DFT results

We ran G₀W₀@r²SCAN (with r²SCAN's spin-orbit coupling added) on LuRhO$_3$ perovskite and found that its theoretical direct bandgap E$_g$,dir (G0W0 with SOC) is 2.34 eV and its theoretical G₀W₀+SOC gap difference E$_g$(direct) − E$_g$(fundamental) is 0.06 eV.